Calculated properties

ωB97M-V/C-PCM//B3LYP-D4 predicts that the aqueous cleavage of the Si-H bond of Si(GeH3)3-H (a cluster model of SiGe) by acid hydrolysis with H3O⁺ (3 further explicit waters, etchant at 1 mol/L, direct path with no adduct) (remark: this method missed its lab check; probably too high, as the hydronium must stay beside the bond) has a ΔGRC relative to isolated reactants (T = 25 °C) of 60.9 kJ/mol, a ΔG(separated reactants → TS) at 25 °C for Si–H rupture accompanied by Si–O formation and 3 H transfers of 158.6 kJ/mol and a ΔG(separated reactants → product complex) at 25 °C of 12.2 kJ/mol. ωB97M-V/C-PCM//B3LYP-D4 predicts that the aqueous cleavage of the Ga-O bond of Ga(OH)2(H2O)-OSi(OH)3 (a cluster model of a silicate of Ga) by HF with H3O⁺ (3 further explicit waters, etchant at 1 mol/L, its parts already together, a path on which the metal first binds the new group) (remark: this method missed its lab check; includes the metal's uptake of water; the metal may hold too few waters; forms with a further bridge, which can be much lower, were left out) has a ΔGRC relative to isolated reactants (T = 25 °C) of -52.0 kJ/mol, a ΔG of the first intermediate (bond unbroken, new non-aqua ligand on the metal) vs. separated reactants at 25 °C of -98.1 kJ/mol, a Gibbs free energy change from the isolated reactants to the second transition state (hydrogen transfer) at 25 °C of -52.0 kJ/mol, a ΔG of the second intermediate vs. separated reactants (bond intact, new ligand other than H2O on the metal, 25 °C) of -63.4 kJ/mol and a ΔG(TS3, Ga–O cleavage) vs. separated reactants at 25 °C of -36.3 kJ/mol. DLPNO-CCSD(T)/CBS//B3LYP-D4 plus ωB97M-V/SMD solvation gives Si–O bond scission by the F⁻ ion in water for the SiH2(OSiH3)–OSiH3 cluster model of hydrogen silsesquioxane (HSQ) (microsolvated by 3 extra waters, 1 mol/L etchant, associative route) (remark: this method missed its lab check) a ΔGRC relative to isolated reactants (T = 25 °C) of 31.0 kJ/mol, a Gibbs free energy of the intermediate (adduct) relative to the separated reactants at 25 °C of 29.0 kJ/mol and a ΔG(separated reactants → product complex) at 25 °C of 38.0 kJ/mol. r2SCAN-D4/SMD//B3LYP-D4 gives aqueous-phase In–O bond breaking by the HF2⁻ anion in indium silicate modeled by the In(OH)2(H2O)-OSi(OH)3 cluster (3 extra explicit H2O, [etchant] = 1 M, incoming ligand coordinates to the metal first) (remark: this method missed its lab check; includes the metal's uptake of water; the metal may hold too few waters; forms with a further bridge, which can be much lower, were left out) a ΔGRC relative to isolated reactants (T = 25 °C) of -65.9 kJ/mol, a Gibbs free energy of the first transition state (In-F bond formation) relative to the separated reactants at 25 °C of -42.9 kJ/mol, a ΔG of the first intermediate (bond unbroken, new non-aqua ligand on the metal) vs. separated reactants at 25 °C of -78.6 kJ/mol, a Gibbs free energy of TS2 (In–F bond formation) relative to the separated reactants at 25 °C of -50.1 kJ/mol, a ΔG of the second intermediate vs. separated reactants (bond intact, new ligand other than H2O on the metal, 25 °C) of -81.2 kJ/mol and a free energy at 25 °C of the third activated complex (2 hydrogen transfers) with the separated reactants taken as zero of -71.4 kJ/mol.